Calculated properties

We ran LDA on C16H22Br6F2N2Pb [P-1] and found that its atomic volume is 11 A^3/atom.
We ran HSE on ScW$_5$ [C2/m] and found that its atomic volume is 16 A^3/atom.